Simulation summary

| Crystal | Space group | System | Method | Remark | Result |
|---|---|---|---|---|---|
| SiC | P63mc | (10-10) surface, ending in SiC (out of Si5C5) over Si4C4 (out of Si5C5) and Si6C6 | r²SCAN | - | direction-averaged surface stress (tensile positive) -0.5 N/m |
| monoclinic AgNb2PS10 | C2/c, No. 15 | (100) slab, outermost layer S, subsurface 2 S | r²SCAN+rVV10 | - | γ_surf 0.16 J m⁻² |
| orthorhombic Ca2ZrO4 | Pbam, No. 55 | niobium at the zirconium position (NbZr) | r²SCAN with HSE06 band edges | - | emission bandwidth at 300 K for hole capture by a center of charge 0 0.72 eV |
| monoclinic C13H14Cl2N2Pb | P2_1/m, No. 11 | (001) slab, outermost layer 2 H, subsurface 2 H and Cl, from the bulk band edges | HSE | - | ionization energy 6.06 eV |
| Sr2FeTaO6 | P21/c | (010) surface, ending in half a plane of O over half a plane of O and Sr2FeTaO2 | r²SCAN+U | - | site-projected magnetic moment of the outermost Fe atoms 3.71 μ_B |
| trigonal Ca5O4(OH)2 | P-3m1, No. 164 | - | HSE | - | calculated monolayer band gap 4.28 eV |
| hexagonal SrZn5 | P6/mmm, No. 191 | neutral vacancy on the strontium sublattice (VSr), strontium-rich environment | r²SCAN | - | formation energy E_f 2.26 eV |
| AgMgAlF6 | P-31c | (10-10) surface, ending in half a plane of Ag over 2 F | r²SCAN | - | calculated E_g(surface) 3.54 eV |
| monoclinic C9H10AgNO2 | P2_1, No. 4 | (011) slab, outermost layer H, subsurface H, half a layer of H and C2H, from the bulk band edges | r²SCAN+rVV10 | - | ionization energy 5.46 eV |
| monoclinic ZrO2 | P2_1/c, No. 14 | aluminum–calcium defect pair (AlZr–CaZr) | HSE | the host may rearrange around Al_Zr–Ca_Zr(0); the host may rearrange around Ca_Zr(0) | pairing energy (energy cost of separating the pair) for Al(Zr)^{0} + Ca(Zr)^{0} -> (Al(Zr)–Ca(Zr))^{0} 1.26 eV |
| ScInSe2 | R3m | - | r²SCAN+rVV10 | - | shortest Sc–Se bond length 2.71 angstrom; shortest In–Se bond length 3.21 angstrom |
| monoclinic CuGaOS | P2_1/c, No. 14 | silicon at the gallium position (SiGa) | DD-RSH-CAM | - | charge-state transition level (+/0) referenced to the VBM 2.08 eV; charge-state transition level (+/0) under the CBM 0.03 eV |